Simulation summary

PET-OMat-S (machine-learned potential) predicts that tetragonal Na$_{2}$NiCl$_{4}$ (space group I4$_{1}$/amd) has a C11 of 28.19 GPa, a C12 of 37.27 GPa, a C13 of 23.06 GPa, a C33 of 26.97 GPa and a C44 of 7.27 GPa. RPBE gives cubic TiGe (space group F-43m) (remark: doubtful: the cell is unstable against strain in DFT) a C11 of 49.24 GPa, a C12 of 60.03 GPa and a C44 of -9.12 GPa. PET-OMat-S+D3(BJ) (machine-learned potential) predicts that Gd2O3 (space group P-3m1) (on the lattice of La2O3) has a C11 of 129.6 GPa, a C12 of 58.06 GPa, a C13 of 40.52 GPa, a C33 of 108.4 GPa and a C44 of 37.75 GPa. PET-OMat-S (machine-learned potential) predicts that rhombohedral PdCoNi$_{6}$ (space group R-3m) has a C11 of 311.5 GPa, a C12 of 152.0 GPa, a C13 of 106.9 GPa, a C33 of 351.8 GPa and a C44 of 10.00 GPa. PBE gives cubic IrSi (space group Pm-3m) (remark: doubtful: the cell is unstable against strain in DFT) a C11 of 109.8 GPa, a C12 of 319.2 GPa and a C44 of 84.59 GPa. PBE gives Ta (space group Fm-3m) (remark: doubtful: the cell is unstable against strain in DFT) a C11 of 116.8 GPa, a C12 of 229.7 GPa and a C44 of 61.19 GPa. MACE-MPA-0 (machine-learned potential) gives rhombohedral LaGa$_{2}$BO$_{6}$ (space group R32) a C11 of 141.7 GPa, a C12 of 220.1 GPa, a C13 of 66.70 GPa, a C33 of 204.1 GPa and a C44 of -12.53 GPa. PET-OMat-S (machine-learned potential) predicts that AgGaSi (space group F-43m) has a C11 of 71.21 GPa, a C12 of 56.50 GPa and a C44 of -10.47 GPa. MACE-MPA-0 (machine-learned potential) predicts that tetragonal WNiGe (space group P4/nmm) has a C11 of 227.0 GPa, a C12 of 262.1 GPa, a C13 of 142.7 GPa, a C33 of 309.8 GPa and a C44 of 56.90 GPa. PBE gives hexagonal Cs$_{3}$HBr$_{2}$ (space group P-6m2) a C11 of 13.24 GPa, a C12 of 6.85 GPa, a C13 of 5.38 GPa, a C33 of 25.25 GPa and a C44 of 0.27 GPa. GFN1-xTB (tight binding) predicts that Pt (space group Fm-3m) has a C11 of 198.6 GPa, a C12 of 187.5 GPa and a C44 of -14.83 GPa. As measured, Pt (Fm-3m) has a C11 of 346.7 GPa (cubic, single crystal), a C12 of 250 GPa (single crystal) and a C44 of 77 GPa (fcc). CHGNet 0.3.0 (machine-learned potential) gives beta-NiZn (space group Pm-3m) (remark: doubtful: the cell is unstable against strain in DFT) a C11 of 121.2 GPa, a C12 of 129.7 GPa and a C44 of 49.14 GPa.